[r²SCAN+SOC] Ca₃CoO (Pm-3m): density of electronic states g(E) within roughly 0.2 eV on either side of the Fermi level = 0.470 states/eV per atom, largest local spin magnetic moment μ_spin = 1.843 μ_B, max. abs. orbital moment on a single atom = 0.077 μ_B